Simulation summary

1. Al5AsSb4 (space group R3m), (11-20) surface, 8.6 Å film: r2SCAN+D3(BJ) ionization potential 5.18 eV